Computed values

crystal & symmetry & system & theory & remark & result \\
\hline
n-butane (C₄H₁₀) & - & at 4 gigapascals & rVV10 & - & calculated band gap 7.39 eV \\
VNb₅HfN₇ & I4mm & - & PBEsol & - & total magnetic moment per atom 0.04 μB per atom \\
PbRhHfLi & F4̄3m & - & optB88-vdW & - & volume 17.8 Å³/atom \\
SnAg₄GeS₆ & Cm & at 8 gigapascals & SOGGA & - & volume 18.5 Å³/atom \\
Nb₇Ta₂ & C2/m & at 4 gigapascals & HSE06 & - & volume 17.5 Å³/atom \\
Ba2Ca2Hg2AsPBi2 & Cm & - & SOGGA & - & volume 29.6 Å³/atom \\
Rh₃Li₂NaSe₆ & R3̄ & using the NaLi₂Rh₃S₆ cell parameters & HSE06 & - & calculated minimum direct band gap 1.482 eV \\
hexagonal dilithium peroxide & P6₃/mmc & +1.5% strain along [11̄00], no Poisson relaxation & r2SCAN & doubtful & hole effective mass (harmonic mean over directions) 2.578 m_e \\